{"compound": "clean Nb(110) surface after uptake of 1.1 H atoms/nm²", "system": "surface area of 0.92 nm² per cell", "method": "r2SCAN+rVV10", "remark": "from a provisional projection", "average back-bond ICOHP to Nb before surface modification (bonds that stay intact, surface Nb that receives 1 added H) [eV]": -2.13, "final-state average ICOHP of the unbroken back bonds to Nb of surface Nb atoms having 1 added H neighbours [eV]": -2.02}